When the etch step *OH + *OH → *O + H2O(g) (H2O forming from OH and a neighbouring OH; once the site has reacted with 2 HF) on bare m-ZrO2(-111) surface (lateral cell area of 1.33 nm²) is calculated with r2SCAN+rVV10, the Bader charge of the reacting H atom at the transition state is 0.63 e.
We ran r2SCAN+rVV10 on the etch step (*C)2(*CF)CF + H(g) → (*C)2CHF + *CF• (H• breaking the C-C dimer bond) on diamond(100)(2×1) with each dimer atom capped by one F (lateral cell area of 1.01 nm²) and found that its Bader charge of the reacting H atom at the transition state is 0.19 e.